First-principles data

We ran DFT (PBEsol) on cubic nickel orthogermanate (Ni$_{2}$GeO$_{4}$) [#227] (at 16 gigapascals) and found that its largest on-site spin moment is 1.551 μB. As measured, Ni2GeO4 (cubic, Fd-3m) at ambient pressure has an ordered moment of 2.2 μB (for Ni, 4.2 K).

We ran r2SCAN meta-GGA on triclinic Zn$_{3}$HgW$_{2}$O$_{8}$ [#1] (+2.4% strain applied along the [001] axis) and found that its atomic volume is 14.1 A^3/atom.

When tetragonal AlB$_{2}$As$_{3}$ [#119] (at 2.5 gigapascals) is calculated with PET-OMat-S (machine-learned potential), the atomic volume is 16.5 A^3/atom.

We ran LAK on tetragonal FePdPt$_{2}$ [#123] (-1.5% strain applied along the [110] axis) and found that its magnetic moment is 1.19 μB/atom.

We ran PET-OMAD-S+D3(BJ) (machine-learned potential) on trigonal In$_{2}$GaTeSe$_{2}$ [#156] (uniaxial strain ∥ [11-20]: +1.6%, transverse dimensions constant) and found that its E(ε) − E(0) is 1.369 meV per atom and its σ (uniaxial, tension positive) is 1.025 GPa.

We ran r2SCAN meta-GGA on monoclinic Ba$_{3}$SrSn$_{2}$S$_{8}$ [#5] and found that its static dielectric constant κ is 10.4.

When tetragonal CuHg$_{2}$GaS$_{4}$ [#82] is calculated with DFT (PBEsol), the C$_{44}$ is 34.19 GPa, the Poisson's ratio (Voigt–Reuss–Hill average) is 0.349, the longitudinal acoustic velocity (polycrystalline average) is 4.038 km s⁻¹, the transverse wave speed c$_{T}$ in a polycrystalline solid is 1.946 km s⁻¹ and the θ$_{D}$ from elastic constants is 234.2 K.

We ran PET-OMAD-S (machine-learned potential) on MgCd2S3 [P3m1] (+3.6% biaxial strain in the (0001) plane) and found that its E(ε) − E(0) is 17.91 meV per atom and its avg. in-plane stress (+ = tension) is 3.336 GPa.

We ran HISS on CoMo3 [Immm] and found that its magnetic moment is 0.58 μB/atom.

When tetragonal CaOs$_{2}$As$_{2}$ [#139] is calculated with DFT-LDA (remark: doubtful: it includes the strain energy of another functional's geometry), the ΔE$_{f}$ is -0.29 eV per atom.

We ran DFT (PBEsol) on Er2In2S [R-3m] and found that its magnetic moment is 0.97 μB/atom.

We ran DFT (PBEsol) on orthorhombic Ga$_{3}$P$_{2}$As [#25] and found that its atomic volume is 20.9 A^3/atom.

When rhombohedral Sc$_{2}$GaAl$_{2}$N$_{5}$ [#160] is calculated with DFT (PBEsol), the C$_{33}$ is 519.7 GPa, the C$_{44}$ is 134.7 GPa, the Poisson's ratio (Voigt–Reuss–Hill average) is 0.229, the longitudinal acoustic velocity (polycrystalline average) is 9.458 km s⁻¹, the transverse wave speed c$_{T}$ in a polycrystalline solid is 5.610 km s⁻¹ and the θ$_{D}$ from elastic constants is 868.2 K.

We ran r2SCAN meta-GGA on rhombohedral CsScSeTe [#160] and found that its atomic volume is 32.7 A^3/atom.

We ran GAM on tetragonal CdHg$_{2}$ZnTe$_{4}$ [#115] (biaxially strained by -1% in the (110) plane) and found that its E(ε) − E(0) is 0.986 meV per atom and its avg. in-plane stress (+ = tension) is -0.357 GPa.

We ran DFT (PBEsol) on cubic IrRhZnAl [#216] (biaxially strained by -1.6% in the (110) plane) (remark: without LO-TO splitting) and found that its ω$_{max}$(Γ) is 344 cm^-1.

We ran AM05 on hexagonal VZn$_{3}$ [#194] and found that its magnetic moment is 0.15 μB/atom.

We ran DFT-LDA on tetragonal ScCu$_{2}$NiB [#123] and found that its density of electronic states g(E) within roughly 0.2 eV on either side of the Fermi level is 0.511 states/eV per atom.

We ran PET-OMat-S (machine-learned potential) on Cs3RbS2 [P-4m2] and found that its ΔE$_{f}$ is -1.02 eV per atom.

When GaAl2Sb3 [Imm2] is calculated with evGW@r2SCAN, the computed minimum direct energy gap is 1.898 eV.

We ran vdW-DF3-opt1 on rhombohedral Sc$_{2}$YGaN$_{4}$ [#160] (with the lattice vectors of Sc$_{2}$InGaN$_{4}$) and found that its computed band gap is 0.45 eV.

We ran rVV10 on monoclinic MgNbVO$_{2}$F$_{8}$ [#8] and found that its atomic volume is 15.1 A^3/atom.

We ran DFT (PBEsol) on SrAs2 [P21/m] and found that its ΔE$_{f}$ is -0.77 eV per atom.

When rhombohedral Ca$_{2}$BiIO$_{6}$ [#146] is calculated with LAK, the conduction-band effective mass is 0.68 m0.

When tetragonal CsRbSe [#131] is calculated with r2SCAN meta-GGA, the θ$_{D}$ from elastic constants is 114.1 K.

When rhombohedral Mg$_{2}$CdSnS$_{4}$ [#160] is calculated with SG4, the ΔE$_{f}$ is -0.91 eV per atom.

We ran PET-OMat-S (machine-learned potential) on AuNi3 [Pm-3m] and found that its ΔE$_{f}$ is 0.08 eV per atom.

When trigonal W$_{3}$MoC$_{2}$Si$_{2}$ [#156] is calculated with PBEsol+SOC, the computed band gap is 0.00 eV.

We ran EAM (force field) on tetragonal CoNi$_{3}$ [#139] and found that its C$_{44}$ is 118.8 GPa, its Poisson's ratio (Voigt–Reuss–Hill average) is 0.307, its longitudinal acoustic velocity (polycrystalline average) is 5.666 km s⁻¹, its transverse wave speed c$_{T}$ in a polycrystalline solid is 2.991 km s⁻¹ and its θ$_{D}$ from elastic constants is 448.1 K.

When SrPdZn2In [Imm2] is calculated with MACE-MPA-0 (machine-learned potential), the ΔE$_{f}$ is -0.42 eV per atom.

When trigonal AlNbMo$_{4}$ [#164] is calculated with HSE06 hybrid DFT (remark: without LO-TO splitting), the ω$_{max}$(Γ) is 385 cm^-1.

We ran BEEF-vdW on orthorhombic RuCu$_{3}$ [#65] and found that its ΔE$_{f}$ is 0.16 eV per atom.